## an isolated pair of neutral Re and Os atoms, lowest electronic state found, relative to the separate atoms
scalar-relativistic Hartree-Fock results
remark: not checked against measurements; lacks spin-orbit coupling, which matters here
interaction energy (1.8 Å apart): 7.064 eV
interaction energy (2 Å apart): 3.584 eV

## neutral Tc atom interacting with a neutral Re atom in vacuum, pair energy minus the sum of the isolated-atom energies, lowest state found
scalar-relativistic Hartree-Fock results
remark: not checked against measurements; lacks spin-orbit coupling, which matters here
interaction energy (1.1 Å apart): 138.4 eV
interaction energy (1.2 Å apart): 84.79 eV
interaction energy (1.3 Å apart): 51.91 eV
interaction energy (1.4 Å apart): 32.11 eV
interaction energy (1.5 Å apart): 20.24 eV
interaction energy (1.6 Å apart): 13.48 eV

## an isolated pair of neutral Lu atoms, lowest electronic state found, relative to the separate atoms
scalar-relativistic LDA results
remark: not checked against measurements
interaction energy (0.4 Å apart): 9594.5 eV
interaction energy (0.45 Å apart): 6625.1 eV
interaction energy (0.5 Å apart): 4699.0 eV
interaction energy (0.6 Å apart): 2411.4 eV
interaction energy (0.7 Å apart): 1293.4 eV
interaction energy (0.8 Å apart): 727.1 eV

## neutral Re atom interacting with a neutral Ir atom in vacuum, pair energy minus the sum of the isolated-atom energies, lowest state found
scalar-relativistic PBE0 results
remark: not checked against measurements; lacks spin-orbit coupling, which matters here
interaction energy (1.8 Å apart): 0.394 eV
interaction energy (2 Å apart): -2.519 eV